{"compound": "Bi4S4ICl3", "space_group": "Pm, monoclinic", "method": "r2SCAN+D3(BJ)", "average distance between Cl and its 2 nearest neighbours [angstrom]": 2.898, "average distance between I and its 2 nearest neighbours [angstrom]": 3.188}
{"compound": "(010) SrVN2 surface", "space_group": "P2_1/c, monoclinic", "system": "3.7 Å slab", "method": "DFT-PBE", "calculated E_gap [eV]": 0.00}